Crystal & System & Theory & Remark & Solute trapping energy at the most stable trap site relative to an interstitial site in bulk Al, negative if trapped [eV] \\
\hline
Al (fcc) sigma-3 (112)[1-10] symmetric tilt grain boundary containing O & solute coverage of one atom per 0.78 nm² & GGA-PBEsol & the same calculation in r2SCAN missed its lab check & -0.12 \\